Calculated properties

the second transition state in the aqueous cleavage of the Ge-O bond of Ge(OH)3-OGe(OH)3 (a cluster model of GeO2) by HF2⁻ with NH4⁺, 3 further explicit waters, etchant at 1 mol/L, its parts already together, associative path; at this point: H transfer | B3LYP-D4/C-PCM | Ge-O bond distance (bond to the leaving group) 1.950 Å | imaginary frequency (absolute value) 141 1/cm
third transition state in the aqueous cleavage of the Ge-O bond of GeCl2(OH)-OGeH3 (a cluster model of GeO2) by acid hydrolysis with H3O⁺, 3 further explicit waters, etchant at 1 mol/L, associative path; at this point: H transfer | B3LYP-D4/C-PCM | Ge-O bond distance (bond to the leaving group) 1.968 Å | imaginary frequency (absolute value) 496 1/cm
the second intermediate in the aqueous cleavage of the Ge-O bond of Ge(OH)3-OSiH3 (a cluster model of SiGe's oxide) by water, 3 further explicit waters, in pure water, associative path; at this point: adduct | B3LYP-D4/C-PCM | Ge-O bond distance (bond to the leaving group) 1.881 Å
gaseous Ge(dmamp)2⁺, doublet, cation of: bis(1-dimethylamino-2-methyl-2-propoxo)germanium | ωB97X-D3(BJ) | distance from central Ge to ligand O 1.783 Å | distance from central Ge to ligand N 2.142 Å | θ(N–Ge–N) 177 deg | N-Ge-O bond angle (min.) 88 deg | max. bond angle N-Ge-O 94 deg | θ(O–Ge–O) 113 deg
second intermediate in the aqueous cleavage of the Ge-O bond of Ge(OH)3-OSiH3 (a cluster model of SiGe's oxide) by H3PO4, 3 further explicit waters, etchant at 1 mol/L, associative path; at this point: adduct | B3LYP-D4/C-PCM | Ge-O bond distance (bond to the leaving group) 2.034 Å
second transition state for Ge–O bond breaking in GeO2 etching by liquid water (cluster model GeCl3-OGeH3), 3 further explicit waters, in pure water, associative path; at this point: H transfer | B3LYP-D4/C-PCM | Ge-O bond distance (bond to the leaving group) 1.782 Å | imaginary frequency (absolute value) 563 1/cm
the first transition state in the aqueous cleavage of the Ge-O bond of Ge(OH)2F-OGe(OH)3 (a cluster model of GeO2) by HF, 3 further explicit waters, etchant at 1 mol/L, associative path; at this point: Ge-F forms and H transfer | B3LYP-D4/C-PCM | Ge-O bond distance (bond to the leaving group) 1.757 Å | imaginary frequency (absolute value) 88 1/cm | interatomic distance r(Ge-F) for the developing bond 2.491 Å | ∠(incoming group···central atom–leaving group) 84 deg
the third intermediate in the aqueous cleavage of the Ge-O bond of Ge(OH)3-OH by HF with H3O⁺, 3 further explicit waters, etchant at 1 mol/L, its parts already together, associative path; at this point: adduct | B3LYP-D4/C-PCM | Ge-O bond distance (bond to the leaving group) 1.990 Å | new-bond length d(Ge–F) 1.841 Å | new bond–leaving group bond angle 179 deg
first intermediate in the aqueous cleavage of the Ge-O bond of GeF3-OSiH3 (a cluster model of SiGe's oxide) by HF2⁻, 3 further explicit waters, etchant at 1 mol/L, associative path; at this point: adduct | B3LYP-D4/C-PCM | Ge-O bond distance (bond to the leaving group) 1.768 Å
third transition state in the aqueous cleavage of the Ge-O bond of Ge(OH)3-OH by H2O2 (keeping its O-O bond), 3 further explicit waters, etchant at 1 mol/L, associative path; at this point: Ge-O breaks | B3LYP-D4/C-PCM | Ge-O bond distance (bond to the leaving group) 2.755 Å | imaginary frequency (absolute value) 65 1/cm